Simulation summary

KAgReCl6 in P-31c / r²SCAN+rVV10 / computed direct gap Eg^dir: 1.81 eV / computed electronic band gap Eg with SOC included: 1.59 eV